Computed values

r²SCAN predicts that paraelectric lithium tantalate (remark: doubtful) has a CBM effective mass of 0.65 m0.

GGA-PBEsol predicts that CdPb3SeTe3 (No. 38) (strained +2.4% in shear between [010] and [100]) has a CBM effective mass of 0.21 m0.

r²SCAN predicts that β-Ge3N4 (P63/m) (+2.4% biaxial strain in the (0001) plane) has a CBM effective mass of 0.22 m0.

GGA-PBE gives ordered LiTa0.5Nb0.5O3 (No. 146) ([0001] axis strained uniaxially by +3%) (remark: doubtful) a CBM effective mass of 1.47 m0.

GGA-PBE predicts that TiSiC2 (No. 160) ([0001] axis strained uniaxially by +0.8%) has a CBM effective mass of 0.78 m0.

GGA-PBEsol predicts that ordered BaTi0.5Zr0.5O3 (No. 123) has a CBM effective mass of 0.59 m0.

GGA-PBEsol predicts that cesium monosilicide (No. 142) (biaxially strained by +1.5% in the (100) plane) (remark: doubtful) has a CBM effective mass of 0.52 m0.

PBEsol+D3(BJ) gives Zn5MgO6 (No. 146) a CBM effective mass of 0.19 m0.

PBE+D3 predicts that HgMgAs2O7 (No. 5) (remark: doubtful: the cell isn't fully relaxed) has a CBM effective mass of 0.31 m0.

GGA-PBEsol gives spinel CdY2Se4 a CBM effective mass of 0.14 m0.

r²SCAN gives ZrGeSi2O8 (No. 10) (biaxially strained by -2% in the (100) plane) a CBM effective mass of 0.80 m0.

r²SCAN gives ScAlO3 (Cm) (-0.8% uniaxial strain along [100]) (remark: doubtful) a CBM effective mass of 1.67 m0.

TPSS gives ordered Ga0.25Al0.75As (No. 9) (remark: doubtful) a CBM effective mass of 0.33 m0.

GGA-PBE gives Bi4PO4Cl (No. 12) a CBM effective mass of 0.20 m0.

GGA-PBE gives Ge2Ta2O7 (Fd-3m) (remark: doubtful) a CBM effective mass of 0.94 m0.

LDA predicts that a two-dimensional crystal of tungsten telluride (biaxial strain ε∥ = -1.5%) (remark: doubtful) has a CBM effective mass of 0.48 m0.

rSCAN predicts that lanthanum tantalate (No. 123) (using the LuTaO4 cell parameters) has a CBM effective mass of 0.75 m0.

SCAN gives Ti2ZrPb3O9 (No. 6) (remark: doubtful) a CBM effective mass of 1.11 m0.

GGA-PBE predicts that FeCoLa2O6 (No. 225) (remark: doubtful) has a CBM effective mass of 0.58 m0.

GGA-PBEsol predicts that Ruddlesden–Popper Nb2SrLi2O7 (No. 139) (biaxially strained by -1.5% in the (001) plane) (remark: doubtful: the differences between the cells may be largely numerical noise or rounding) has a CBM effective mass of 0.40 m0.

LDA predicts that TaBiSn2O6 (No. 148) has a CBM effective mass of 1.09 m0.

GGA-PBE gives CaHfO3 (Pm-3m) (on the lattice of CaTiO3) a CBM effective mass of 0.45 m0.

GGA-PBE predicts that InB2N3 (No. 156) ([0001] axis strained uniaxially by -3.6%) has a CBM effective mass of 0.52 m0.

PBE+U predicts that MgZnO2 (P-6m2) (-0.75% biaxial strain in the (10-10) plane) has a CBM effective mass of 0.26 m0.

GGA-PBE gives TaBiYKO6 (No. 99) (using the KLaBiTaO6 cell parameters) a CBM effective mass of 0.47 m0.

GFN1-xTB (tight binding) predicts that GeSi2 (No. 164) (biaxially strained by +2% in the (0001) plane) has a CBM effective mass of 0.32 m0.

GGA-PBEsol gives Al2ScYN4 (No. 166) (remark: doubtful: the gap is so narrow that the bands may be inverted) a CBM effective mass of 0.30 m0.

PW91 predicts that a sheet of WSSe (+3.2% biaxial strain in its plane) has a CBM effective mass of 0.30 m0.

r²SCAN gives ordered Hf0.25Zr0.75O2 (No. 38) (biaxially strained by -1% in the (010) plane) a CBM effective mass of 0.85 m0.

GGA-PBE predicts that Ti2LaKO6 (No. 25) (strained +1.8% in shear between [001] and [010]) has a CBM effective mass of 0.59 m0.

GGA-PBEsol gives AlGa2Sc3N6 (No. 8) (under biaxial strain of +1.6% in the (100) plane, other dimensions fixed) a CBM effective mass of 0.30 m0.

LDA predicts that Al3Sc2BN6 (No. 8) has a CBM effective mass of 1.28 m0.